Simulation summary

r2SCAN+U run on Ti3Mn2O8 (C2/m, #12), evaluated at temperature T = 300 K finished: median free path ℓ of the phonons that carry heat = 22 nm, κ-weighted median phonon speed = 4.1 km s⁻¹, median τ_ph (heat carriers) = 4.6 ps
DFT (r2SCAN) run on Cr5B3 (I4/mcm, #140), evaluated at temperature T = 600 K finished: median free path ℓ of the phonons that carry heat = 65 nm, κ-weighted median phonon speed = 4.8 km s⁻¹, median τ_ph (heat carriers) = 14 ps